Calculated properties

* tetragonal Au2 Y1 Zn2 (I4/mmm): r²SCAN states at the Fermi level per eV per atom of its element (Y 4d) 0.81, states at the Fermi level per eV per atom of its element (Au 5d) 0.065, states at the Fermi level per eV per atom of its element (Zn 3d) 0.006
* monoclinic Ce2 Cs5 F12 (C2/m): r2SCAN+U states at the Fermi level per eV per atom of its element (Ce 5d) 0.001, states at the Fermi level per eV per atom of its element (Ce 4f) 5.05, states at the Fermi level per eV per atom of its element (F 2p) 0.014
* BaV10S16 (P-1): r²SCAN states at the Fermi level per eV per atom of its element (Ba 5d) 0.011, states at the Fermi level per eV per atom of its element (V 3d) 0.35, states at the Fermi level per eV per atom of its element (S 3p) 0.075
* tetragonal As1 Ca2 Ge3 Ir4 (P-4m2): r²SCAN states at the Fermi level per eV per atom of its element (Ca 3d) 0.33, states at the Fermi level per eV per atom of its element (Ir 5d) 0.41, states at the Fermi level per eV per atom of its element (Ge 4s) 0.046, states at the Fermi level per eV per atom of its element (Ge 4p) 0.27, states at the Fermi level per eV per atom of its element (As 4s) 0.032, states at the Fermi level per eV per atom of its element (As 4p) 0.46
* rhombohedral Cr3 Si1 Ta2 (R-3m): r²SCAN states at the Fermi level per eV per atom of its element (Ta 5d) 0.29, states at the Fermi level per eV per atom of its element (Cr 3d) 0.34, states at the Fermi level per eV per atom of its element (Si 3p) 0.086
* orthorhombic Ba2 Sn5 Zn3 (Ibam): r²SCAN states at the Fermi level per eV per atom of its element (Ba 5d) 0.20, states at the Fermi level per eV per atom of its element (Zn 3d) 0.008, states at the Fermi level per eV per atom of its element (Sn 5s) 0.060, states at the Fermi level per eV per atom of its element (Sn 5p) 0.32
* tetragonal Au2 Sn2 Sr1 (I4/mmm): r²SCAN states at the Fermi level per eV per atom of its element (Sr 4d) 0.33, states at the Fermi level per eV per atom of its element (Au 5d) 0.087, states at the Fermi level per eV per atom of its element (Sn 5s) 0.049, states at the Fermi level per eV per atom of its element (Sn 5p) 0.39
* tetragonal Ga9 Y2 Zn1 (P4/mmm): r²SCAN states at the Fermi level per eV per atom of its element (Y 4d) 0.39, states at the Fermi level per eV per atom of its element (Zn 3d) 0.012, states at the Fermi level per eV per atom of its element (Ga 4s) 0.082, states at the Fermi level per eV per atom of its element (Ga 4p) 0.21
* orthorhombic Co1 Cs2 Fe1 S4 (Fddd): r2SCAN+rVV10 states at the Fermi level per eV per atom of its element (Co 3d) 1.59, states at the Fermi level per eV per atom of its element (Fe 3d) 0.074, states at the Fermi level per eV per atom of its element (S 3p) 0.22
* orthorhombic Hf1 Ir3 Sc2 (Cmmm): r²SCAN states at the Fermi level per eV per atom of its element (Sc 3d) 0.24, states at the Fermi level per eV per atom of its element (Hf 5d) 0.25, states at the Fermi level per eV per atom of its element (Ir 5d) 0.22
* tetragonal Bi4 F1 La4 O3 S8 (I-42m): r2SCAN+rVV10 states at the Fermi level per eV per atom of its element (La 5d) 0.016, states at the Fermi level per eV per atom of its element (La 4f) 0.006, states at the Fermi level per eV per atom of its element (Bi 6s) 0.007, states at the Fermi level per eV per atom of its element (Bi 6p) 0.68, states at the Fermi level per eV per atom of its element (O 2p) 0.006, states at the Fermi level per eV per atom of its element (S 3p) 0.047
* BaSr3Sb3 (P213): r2SCAN+rVV10 states at the Fermi level per eV per atom of its element (Ba 5d) 0.32, states at the Fermi level per eV per atom of its element (Sr 4d) 0.36, states at the Fermi level per eV per atom of its element (Sb 5s) 0.008, states at the Fermi level per eV per atom of its element (Sb 5p) 1.59
* Sr4Nb3O10 (I4/mmm): r²SCAN states at the Fermi level per eV per atom of its element (Sr 4d) 0.069, states at the Fermi level per eV per atom of its element (Nb 4d) 1.06, states at the Fermi level per eV per atom of its element (O 2p) 0.060
* rhombohedral Al2 Ba1 Ir1 (R3m): r²SCAN states at the Fermi level per eV per atom of its element (Ba 5d) 0.41, states at the Fermi level per eV per atom of its element (Ir 5d) 0.33, states at the Fermi level per eV per atom of its element (Al 3p) 0.36
* monoclinic Fe2 Ga4 Zr3 (C2/m): r²SCAN states at the Fermi level per eV per atom of its element (Zr 4d) 0.65, states at the Fermi level per eV per atom of its element (Fe 3d) 0.66, states at the Fermi level per eV per atom of its element (Ga 4s) 0.010, states at the Fermi level per eV per atom of its element (Ga 4p) 0.16
* Zr2Pt2Cu2InAl (P-4m2): r²SCAN states at the Fermi level per eV per atom of its element (Zr 4d) 0.69, states at the Fermi level per eV per atom of its element (Pt 5d) 0.20, states at the Fermi level per eV per atom of its element (Cu 3d) 0.16, states at the Fermi level per eV per atom of its element (In 5s) 0.012, states at the Fermi level per eV per atom of its element (In 5p) 0.20, states at the Fermi level per eV per atom of its element (Al 3p) 0.30